Simulation summary

* Bi3SbGa2Te9 (Cm), sheet, 1 layer: HSE03 calculated smallest direct gap 0.921 eV
* Bi2Ge2Se5 (No. 164), 2D form, 1 monolayer: HSE06 calculated smallest direct gap 1.136 eV
* CdPbSe4Zn2 (No. 82): vdW-DF2 calculated smallest direct gap 1.604 eV
* AgGaTe2 (P21/c), (010) surface, 8.2 Å film: BEEF-vdW calculated smallest direct gap 1.282 eV [experiment: bulk AgGaTe2 (chalcopyrite, I-42d): band gap 1.32 eV (298 K, direct)]
* Pb3SSe2 (No. 11), (100) face, slab thickness = 14.8 Å: HSEsol calculated smallest direct gap 1.155 eV
* GaInNSb (No. 31), (100) face, slab thickness = 9.6 Å: r2SCAN calculated smallest direct gap 0.764 eV
* K2Pd3Te4 (Fmmm), (001) surface, 13.5 Å film: GW (G0W0 from r2SCAN) calculated smallest direct gap 1.700 eV
* Mg3SSe2 (Cc), (010) surface, 18.6 Å film: TASK calculated smallest direct gap 4.835 eV